Calculations on the reaction MoCl5 → MoCl4* + Cl* at a full inhibitor layer of FC6H4NH2 (bound by FC6H4NH2 → C6H5NF* + ½ H2; 2.6 per nm²), less one molecule per cell, on pristine Mo(110) (1.54 nm² periodic slab model) with optB88-vdW//r2SCAN+rVV10 (remark: not checked against measurements; its electronic state is in doubt) yield a saddle-point energy relative to the isolated reactants of -4.37 eV and a barrier height measured from the adsorbed state of 0.25 eV.
With r2SCAN+rVV10, we obtain for (dimethylamino)trimethylsilane adsorbed on θ-TaN(0001), with a full layer of NH in the places of the next N (0.89 nm² cell) (remark: not checked against measurements; a structure isn't fully relaxed) a molecular E_ads, negative for exothermic adsorption of -0.67 eV.